Simulation summary

- ordered NiP<sub>0.5</sub>As<sub>0.5</sub> (P-6m2, No. 187): PET-OMat-S (machine-learned potential) (remark: without LO-TO splitting) ω<sub>max</sub>(Γ) 301 cm-1